Simulation summary

α-In2Se3 homobilayer in the AcBbA BcCaB configuration with both tetrahedrally coordinated sides at the interface, compressed along the stacking direction at 2 GPa, stacking written bottom first, anions in caps by HSE06 on r2SCAN+rVV10 geometries (remark: not checked against measurements; a layer's own planes slip at some shifts, so it may keep its form only by symmetry) => calculated electronic band gap 1.29 eV
vacancy-compensated Hf-doped rocksalt GaN (Hf on 12.5% and vacancies on 4.17% of all cation sites), stress-free, Ga40Hf6N48 SQS supercell, one configuration by HSE06 on r2SCAN+rVV10 geometries (remark: this method missed its lab check) => calculated electronic band gap (counting any defect levels) 2.86 eV
Hf0.5Zr0.5O2:Ce (Pca2₁, Ce on 6.25% of cation sites), (111) film, biaxial strain ε = 0%, one Hf15Zr15Ce2O64 quasirandom cell, lowest-lying unconstrained +P to −P path found, 32 f.u. by HSE06 on r2SCAN+rVV10 geometries => calculated electronic band gap (at the transition state) 4.10 eV
polar orthorhombic (Pca21) ZrO2 with Al on 6.25% of the cation sites and W on 3.12% of the cation sites, stress-free, Zr29Al2WO64 SQS supercell, one configuration by r²SCAN (remark: not checked against measurements) => calculated electronic band gap (counting any defect levels) 3.13 eV
polar orthorhombic (Pca21) Hf0.5Zr0.5O2 with Be on 9.38% of the cation sites and compensating vacancies on 4.69% of the O sites, stress-free, one quasi-random Zr15Hf14Be3O61 cell by HSE (remark: not checked against measurements) => calculated electronic band gap (counting any defect levels) 5.49 eV
Y-Ta co-doped Pbcn Hf0.5Zr0.5O2 (12.5 cat.% Y, 12.5 cat.% Ta), stress-free, Hf12Zr12Y4Ta4O64 SQS supercell, one configuration by HSE06 on r2SCAN+rVV10 geometries (remark: not checked against measurements) => calculated electronic band gap (counting any defect levels) 5.79 eV
P21/c monoclinic phase of ZrO2 with Ge dopants occupying 6.25% of cation sites, coherent with the (001) plane of the polar phase at +3% biaxial strain, in its own most stable orientation, one SQS supercell (Zr30Ge2O64) by HSE06 on r2SCAN+rVV10 geometries (remark: not checked against measurements) => calculated electronic band gap (counting any defect levels) 5.18 eV
silicon-doped wurtzite AlN (6.25% of the cation sites) with 2.08% compensating cation vacancies, film orientation (0001), -2% biaxial strain, Al44Si3N48 simulation cell, one quasi-random structure by r²SCAN (remark: the same calculation in HSE06 missed its lab check) => calculated electronic band gap (counting any defect levels) 3.37 eV
monoclinic (P21/c) Hf0.5Zr0.5O2 with Al on 6.25% of the cation sites and compensating vacancies on 1.56% of the O sites, stress-free, one quasi-random Hf15Zr15Al2O63 cell by HSE (remark: not checked against measurements) => calculated electronic band gap (counting any defect levels) 5.45 eV
wurtzite Al0.83Sc0.17N containing 12.5 at.% gadolinium relative to total cations, fully relaxed, one Al34Sc8Gd6N48 SQS, lowest unconstrained polarization switching pathway found for 48 f.u. by HSE06 on r2SCAN+rVV10 geometries (remark: 4f levels left out) => calculated electronic band gap (at the transition state) 3.83 eV
tetragonal (P42/nmc) Hf0.5Zr0.5O2 with Be on 3.12% of the cation sites and compensating vacancies on 1.56% of the O sites, clamped to the polar phase's (001) plane at +2% biaxial strain, in its own lowest orientation, one quasi-random Zr16Hf15BeO63 cell by r2SCAN+rVV10 (remark: not checked against measurements; the tetragonal cell is distorted, and is tetragonal only on average) => calculated electronic band gap (counting any defect levels) 4.54 eV
titanium-doped HfO2, orthorhombic, space group Pbcn (No. 60), 6.25% cation-site doping, coherent with the (111) plane of the polar phase at +2% biaxial strain, in its own most stable orientation, one SQS supercell (Hf30Ti2O64) by HSE06 on r2SCAN+rVV10 geometries (remark: not checked against measurements) => calculated electronic band gap (counting any defect levels) 5.20 eV
cation–anion co-doped tetragonal HfO2 (P42/nmc) with Sc on 12.5% of cation sites and F on 6.25% of anion sites, stress-free, Hf28Sc4O60F4 SQS supercell, one configuration by HSE (remark: not checked against measurements; the tetragonal cell is distorted, and is tetragonal only on average) => calculated electronic band gap (counting any defect levels) 6.15 eV
perovskite BaTiO3, (110) film at +2% biaxial strain, space group Cm by HSE06 on r2SCAN+rVV10 geometries (remark: not checked against measurements) => calculated electronic band gap 4.02 eV
P42/nmc tetragonal Hf0.5Zr0.5O2 containing 18.8% germanium on the metal sites, stress-free, Hf13Zr13Ge6O64 SQS supercell, one configuration by r²SCAN (remark: not checked against measurements; the tetragonal cell is distorted, and is tetragonal only on average) => calculated electronic band gap (counting any defect levels) 4.31 eV
ZnO with dual cation substitution by Li (8.33%) and Ga (8.33%) in the layered-hexagonal (h-BN-type) phase, layers held planar, stress-free, Zn40Li4Ga4O48 SQS supercell, one configuration by HSE06 on r2SCAN+rVV10 geometries (remark: this method missed its lab check) => calculated electronic band gap (counting any defect levels) 2.51 eV
strontium-doped ZrO2 in the polar Pca2_1 phase, Sr on 3.12% of cation sites with compensating V_O on 1.56% of O sites, coherent with the (001) plane of the polar phase at +3% biaxial strain, in its own most stable orientation, one SQS supercell (Zr31SrO63) by HSE06 on r2SCAN+rVV10 geometries (remark: not checked against measurements) => calculated electronic band gap (counting any defect levels) 5.10 eV
aluminum-doped wurtzite ZnO (12.5% of the cation sites) with 6.25% compensating cation vacancies, stress-free, Zn39Al6O48 SQS supercell, one configuration by r²SCAN (remark: the same calculation in HSE06 missed its lab check) => calculated electronic band gap (counting any defect levels) 1.38 eV
Al+P co-substituted Hf0.5Zr0.5O2 with the tetragonal P42/nmc structure (cation-site fractions: 9.38% Al, 9.38% P), stress-free, Hf13Zr13Al3P3O64 SQS supercell, one configuration by HSE06 on r2SCAN+rVV10 geometries (remark: not checked against measurements; the tetragonal cell is distorted, and is tetragonal only on average) => calculated electronic band gap (counting any defect levels) 5.43 eV
O-deficient La-doped monoclinic Hf0.5Zr0.5O2 (P21/c), 6.25% of cations replaced by La, 1.56% of O sites vacant to balance the dopant and 3.12% more vacant and uncompensated, stress-free, Hf15Zr15La2O61 SQS supercell, one configuration by r2SCAN+rVV10 (remark: not checked against measurements) => calculated electronic band gap (counting any defect levels) 0.71 eV
antipolar Pbca phase of HfO2 with uncompensated oxygen vacancies at 3.12% of the oxygen sites, fully relaxed Hf32O62 supercell by LDA (remark: not checked against measurements) => calculated electronic band gap (counting any defect levels) 1.33 eV
P42/nmc tetragonal HfO2 containing 3.12% cerium on the metal sites, stress-free, Hf31CeO64 SQS supercell, one configuration by HSE06 on r2SCAN+rVV10 geometries (remark: not checked against measurements) => calculated electronic band gap (counting any defect levels) 4.33 eV
La-doped layered hexagonal Al0.75Sc0.25N (8.33% of cation sites, layers held flat), stress-free, Al32Sc12La4N48 SQS supercell, one configuration by r2SCAN+rVV10 (remark: the same calculation in HSE06 missed its lab check) => calculated electronic band gap (counting any defect levels) 1.87 eV
vertical stack of monolayer SnS2 (top) and polar monolayer CuInP2Se6 (bottom), √3×√3 SnS2 on the Cu side of the 1×1 polar layer, rotated 30°, polar layer strained to match and polarized toward the interface by HSE06 on r2SCAN+rVV10 geometries (remark: not checked against measurements) => calculated electronic band gap 1.12 eV